First-principles data

oxygen vacancy with an added chlorine atom near the interface of monoclinic HfO<sub>2</sub>(001) deposited on amorphous SiO<sub>2</sub>, interface 1, 0.7 Å deep in the monoclinic HfO<sub>2</sub> by HSE06 (remark: one site in one model; this method missed its lab check) -> transition level above valence band of monoclinic HfO2 (0/-1) 5.41 eV